Formula  Symmetry  Case  Functional  Remark  Result
alpha-Al2O3  R-3c  pair made of aluminum-site gallium and aluminum-site magnesium, charge 0, spin 1/2, about C1 symmetry, nucleus: O with 3 Al at 1.87 to 2.01 Å and 1 Ga at 1.89 Å, 2.85 Å from the atom with the most spin  DD-PBE0 on HSE06 geometries  -  ¹⁷O isotropic hyperfine coupling constant -0.75 MHz; A_dip(¹⁷O) (A∥ = A_iso + 2A_dip) -4.26 MHz; ¹⁷O quadrupole coupling constant -3.02 MHz; Voronoi atomic spin population ρ 0.021 electrons
reaction Hf(CH3O)(MeCp)2(CH3)(NH2)* → Hf(CH3O)(MeCp)2(NH2)* + CH3* on Hf/N-terminated HfN(100)  -  -  r2SCAN+rVV10//rev-vdW-DF2  this method puts whole depositions too far uphill  energy change of the surface reaction, each species adsorbed on its own -1.26 eV